{"formula": "MoOF4 + SiH2I2 → MoOF3I + SiH2FI TS (ligand exchange, gas phase)", "case": "S = 0 pathway", "xc": "ωB97X-D3(BJ)", "d(Si–F) of the forming bond [Å]": 2.12, "forming-bond Si-F Mayer BO": 0.29}
{"formula": "the gas-phase protolysis SiF(OCH3)3 + HF → SiF2(OCH3)2 + CH3OH", "xc": "ωB97X-D3(BJ)", "Si-F distance (new bond, first product) [Å]": 1.58, "MBO(Si–F) for the new bond in the first product": 1.16, "Hirshfeld charge q(Si) in the first product [e]": 0.60, "H-O distance (new bond, second product) [Å]": 0.96, "H-O Mayer BO (bond formed, product 2)": 0.98}
{"formula": "MoO2F2 + SiH2I2 → MoO2FI + SiH2FI TS (ligand exchange, gas phase)", "case": "S = 0 pathway", "xc": "ωB97X-D3(BJ)", "d(Si–F) of the forming bond [Å]": 1.78, "forming-bond Si-F Mayer BO": 0.63}
{"formula": "the transition state of the gas-phase ligand exchange GaF3 + Si(CH3)3(N(CH3)2) → Ga(N(CH3)2)F2 + SiF(CH3)3", "case": "singlet path", "xc": "ωB97X-D3(BJ)", "d(Si–F) of the forming bond [Å]": 1.84, "forming-bond Si-F Mayer BO": 0.59}